r²SCAN run on amorphous InGaZnO4 (cooled at 3 K/ps), Zn atom (bonded to 4 O; 3.47 Å from the defect) at interstitial H (charge +1; as a hydroxyl; nearest metals Zn at 2.4 Å, Zn at 2.4 Å, In at 2.6 Å, Zn at 2.7 Å and In at 2.9 Å) (remark: such values missed their lab check; a learned potential made the glass) finished: C_Q(⁶⁷Zn) = -16.9 MHz, EFG asymmetry parameter η = 0.18
r²SCAN run on a-In–Ga–Zn–O with cation ratio In:Ga:Zn = 1:1:4, Zn atom (bonded to 4 O; to 5 O without the defect; 3.80 Å from the defect) at an O vacancy (charge 0; the missing O was bonded to 2 Ga and 1 Zn; nearest metals Ga at 1.4 Å, Ga at 1.6 Å, Zn at 1.7 Å, Ga at 3.1 Å and Ga at 3.5 Å) (remark: such values missed their lab check; a learned potential made the glass) finished: C_Q(⁶⁷Zn) = -8.2 MHz, EFG asymmetry parameter η = 0.63